Calculated properties

formula  symmetry  case  functional  remark  result
gas-phase formation of Mo(OH)3Cl and HCl from Mo(OH)2Cl2 and H2O by protonolysis  -  -  r2SCAN-D4//ωB97X-D3(BJ)  the same calculation in ωB97M-V missed its lab check on transition metals' reaction enthalpies  ΔHr(T = 298 K) 28.0 kJ mol⁻¹
reaction Ni(tmeda)Cl* + AlH(CH3)2Cl* → Ni(tmeda)(CH3)Cl* + AlH(CH3)Cl* on Al-terminated NiAl(100)  -  tmeda: tetramethylethylenediamine  RPBE//rev-vdW-DF2  this method puts whole depositions too far uphill; a bond is so stretched that an adsorbate may be little more than its pieces  ΔEr (each adsorbed species calculated separately) 0.37 eV
Sr/Ta co-substituted Pca2₁ ZrO2 (Sr on 3.12% of cation sites, Ta on 6.25% of cation sites)  -  zero external stress, single Zr29Ta2SrO64 SQS cell, concerted ferroelectric switching via tetragonal geometry  PBEsol  the same calculation in r2SCAN+rVV10 missed its lab check; real films switch at far lower fields  Ec,int from the path's maximum slope, forward direction 11.5 MV/cm; intrinsic coercive field from the maximum slope of the switching path, backward 10.8 MV/cm
Si (001) (2×1 phase, H-capped elsewhere)  -  band of the Si-Cl stretch of Cl bonded to Si (one mode per cell) at the reacting site before the step Cl* + H* → HCl(g) (with both atoms from the first of two neighbouring top atoms that aren't dimerised (SiH-Cl and SiH-H); each site atom also has an outer H), lateral cell size 2.4 nm²  PBEsol  -  harmonic vibrational wavenumber ν̃ 521 1/cm
tetragonal polymorph of HfO2 (P42/nmc) with 12.5% of its cations replaced by Y, one cation plane normal to the polar phase's b axis being filled before the adjacent one is started, and 3.12% of its O sites left vacant to balance the charge  -  σ = 0, Hf28Y4O62 supercell  r2SCAN+rVV10  the tetragonal cell is distorted, and is tetragonal only on average  volume per cation 33.49 Å³
amorphous oxide of Ga and Zn in the atomic ratio 2:1  -  O atom (bonded to 1 Ga and 2 Zn; 3.64 Å from the defect) at interstitial H (charge -1; as a hydroxyl; nearest metals Ga at 2.4 Å, Ga at 2.4 Å, Ga at 2.7 Å, Zn at 2.8 Å and Ga at 3.1 Å)  r2SCAN  such values missed their lab check; a learned potential made the glass; metals trap two of the electrons; includes a lasting rearrangement of the glass; the sign means little, as η is near 1  ¹⁷O QCC (C_Q) -4.45 MHz; quadrupolar asymmetry parameter ηQ 0.97
cubic BN (F-43m) with Sn/(Sn+B) = 1.56% (1.3×10²¹ cm⁻³)  -  periodic dopants in charge state q = 0, undoped lattice parameters from r2SCAN, w/o SOC  LAK on r2SCAN geometries  not checked against measurements  band velocity at the Fermi surface normalized to the undoped band's (corrected for the dopant array's band folding) 0.95; spectral weight of the unfolded band at the Fermi surface 94 %; Sn contribution to the band at the Fermi level 8.0 %; Fermi-surface band character from the original atom on the dopant site, before substitution 1.0 %
MoC  P-6m2  Re migration by the vacancy mechanism, on Mo's site, paired with a vacancy of Mo  RPBE on r2SCAN geometries  not checked against measurements; a structure wasn't relaxed in its final electronic state; activation energies built on it missed their lab check  activation energy for migration in the [001] direction 3.17 eV; Em (3D), upper bound 3.90 eV; maximum saddle-point energy of the dopant-moving jumps, with the lowest dopant–vacancy pair as zero 3.16 eV
reaction Rh(EtCp)(cod)* → Rh(cyclo[C(CHCH3)CHCHCHCH])(cod)* + H* on Rh(111) precovered with 5.7 CO per nm²  -  1.57 nm² cell, cod: 1,5-cyclooctadiene  harmonic transition-state theory on RPBE//rev-vdW-DF2  any barrier to entering the layer is left out; may be too fast, as any rise to the separated fragments isn't counted  log10(sr) at 300 °C, with sr the reactive sticking coefficient without blocking by the layer -9.5
one P atom on suspended 1H-WSe2 monolayer with a closest-spaced top–bottom pair of Se vacancies  -  where the atom lands  RPBE-D3(0) on r2SCAN+rVV10 geometries  -  total spin moment Ms 1 μ_B
rutile titanium dioxide  -  substitutional Os impurity at the Ti site, charge +1, spin 3/2, about D2h symmetry, nucleus: Os with 6 O at 1.94 to 1.96 Å, part of the defect and with the most spin  HSE06  transition-metal guests' couplings missed their lab check; the orbital term is left out, and may be large; the isotropic part lacks core polarization; in a test radical the isotropic part was over 25% off the all-electron value  Os-189 anisotropic HFCC b (A∥ = a + 2b) -1.60 MHz
V_O with SH added, near the amorphous Al2O3/amorphous InGaZnO4 interface  -  0.6 Å from interface 1 on the amorphous Al2O3 side  HISS  one site in one model; a metastable level in HSE06; the passivant doesn't stay bonded at the defect; the defect moves or rebonds away from this site; includes a wider rearrangement of the stack; an unsure charge correction; its depth differs with its charge; the same calculation in HSE06 missed its lab check  (+5/+4) charge transition level above the a-InGaZnO4 VBM 1.57 eV
ligand exchange [TiO(C2H3O2)(OH)3(H2O)]²⁻ + C2H4O2 → [TiO(C2H3O2)2(OH)2]²⁻ + 2 H2O in water  -  ligand, in any protonation state: acetate  ωB97M-V/SMD//B3LYP-D4 with no outer waters  not checked against measurements, and ωB97M-V/SMD's mean absolute error on binding constants is 9.3 log units  log K value for the reaction at 25 °C 8.2; standard free energy of reaction (ΔG°_r, 25 °C) -47.0 kJ mol⁻¹
gaseous AlMe3(CO)  -  name: carbonyltrimethylaluminium  binary-encounter-Bethe (BEB) theory on G0W0 levels//ωB97X-D3(BJ)  this method missed its lab check  maximum total electron ionization cross section σ_max 16.2 Å²
aqueous oxidation of the Ge-Ge bond of Ge(OGeH3)(GeH3)2-GeH3 (a cluster model of germanium under its native oxide) by HO2⁻  -  stepwise oxidation mechanism, 3 additional explicit waters, etchant concentration 1 mol/L  LC-ωPBE-D3(BJ)/SMD//B3LYP-D4  this method missed its lab check; no saddle was found, so a constrained structure stands in for it  Gibbs free energy of the first transition state (Ge-O bond formation) relative to the separated reactants at 25 °C 20.5 kJ mol⁻¹
bare iridium (111) substrate  -  band of the rock of CH3 bonded to Si (mixed with the antisymmetric Si-C stretch of CH3 bonded to Si; the 2nd highest in wavenumber of 3 such; 2 modes per cell) at the reacting site after the step SiMe3* → SiMe2* + Me* (earlier: SiMe3(NMe2) dissociates at its bond to NMe2), lateral cell size 1.0 nm²  PBEsol  such values missed their lab check in r2SCAN+rVV10; the product may have lower forms  intensity-weighted harmonic frequency ΣI_iω_i/ΣI_i 710 1/cm
beta-silicon nitride  P63/m  complex formed by a substitutional P impurity at the Si site and a N-site vacancy, N sublattice position coordinated by 3 Si atoms, mean separation 1.74 Å, total spin magnetization 0 μB (charge state -2), 1 μB (charge state -3)  HSE06  it has rearranged away from the named sites  offset ΔQ of the potential energy curve minima for charge states -2 and -3 3.95 amu^½ Å; largest atomic displacement between the -2 and -3 charge states 0.50 angstrom
amorphous In-Ga-Zn-O (In:Ga:Zn = 1:2:1)  -  Zn atom (neighbours O at 1.85, 1.90 and 2.00 Å; nearest metal Zn at 2.82 Å; 2.08 Å from the defect) at an O vacancy (charge +2; the missing O was bonded to 2 Ga and 1 Zn; nearest metals Zn at 2.1 Å, Ga at 2.3 Å, Ga at 2.9 Å, Ga at 3.0 Å and Zn at 3.7 Å)  LAK on r2SCAN geometries  such values missed their lab check; a learned potential made the glass; the sign means little, as η is near 1  ⁶⁷Zn C_Q 43.5 MHz; quadrupolar asymmetry parameter ηQ 0.83
short-circuited Ru(0001)/wurtzite Al0.67Sc0.33N(0001)/Ru(0001) capacitor  -  8 cation planes thick, ordered alloy with zigzag chains of the rarer cation, hcp Ru strained to fit the film, abrupt single-domain model, with 1/3 N removed for each outermost cation at its top interface  TASK on r2SCAN+rVV10 geometries  not checked against measurements; such voltages were far off in lab checks, mostly with the wrong sign  built-in potential difference at zero D field (electron SBH, top minus bottom) -0.56 V
(-111) facet of monoclinic HfO2 hydroxylated to 2.3 terminal and 2.3 bridging OH sites per nm²  -  band of the C-H stretch of CH2 bonded to Al and C (the lower in wavenumber of 2 such; one mode per cell) at the reacting site after the step O-H* + AlEt3 → O-AlEt2* + C2H6, lateral cell size 1.3 nm²  rev-vdW-DF2  such values missed their lab check in r2SCAN+rVV10; the product may have lower forms  harmonic vibrational wavenumber ν̃ 2824 1/cm
amorphous oxide of In and Ga in the atomic ratio 1:5  -  O atom (bonded to 3 Ga; 3.23 Å from the defect) at an O vacancy (charge +2; the missing O was bonded to 3 Ga; nearest metals Ga at 2.1 Å, Ga at 2.5 Å, Ga at 2.8 Å, Ga at 3.1 Å and Ga at 3.2 Å)  r2SCAN  not checked against measurements; a learned potential made the glass; without the cell's charged background, about 0.2 eV higher per unit of positive charge; with the core hole its sign may differ  O 1s XPS binding energy shift (initial-state approximation) referenced to the mean of all O sites in the defect-free film 0.37 eV; initial-state O 1s core-level binding energy shift relative to the same atom in the defect-free structure 0.04 eV
(0001)-oriented wurtzite Al0.67Sc0.33N between shorted (110)-oriented molybdenum electrodes  -  8 cation planes thick, ordered alloy with zigzag chains of the rarer cation, bcc Mo strained to fit the film, abrupt single-domain model, with 1/3 H added for each outermost cation at its top interface, polarized toward the top interface  PBEsol on r2SCAN+rVV10 geometries  not checked against measurements  internal electric field along the film normal (positive along the polarization) 1.7 MV/cm
interstitial H in amorphous In-Ge oxide (In:Ge = 5:1)  -  charge +1, as a hydroxyl whose O is bonded to Ge at 2.05 Å, In at 2.21 Å, In at 2.24 Å, with the next O 1.74 Å from H  r2SCAN  a learned potential made the glass; this method's wavenumbers just missed their lab check  ω(O-H), harmonic stretch 3102 1/cm; bond length d(O-H) 0.996 angstrom; net atomic charge of H from Bader analysis 0.62 e
interstitial O near the interface of Hf0.5Zr0.5O2/SiO2 on Si(001)  -  0.6 Å into the Si from interface 1, the upper (001) face of Si against SiO2, bonded to 2 Si at charge 0, bonded to 2 Si at charge -2  HSE06  one site in one model; the defect moves or rebonds away from this site  net spin polarization N↑ − N↓ in charge state 0 0.00 μ_B; closest-neighbor bond length of the O atom, to Si, charge state 0 1.610 angstrom; IAO partial charge on O (charge state 0) -0.91 e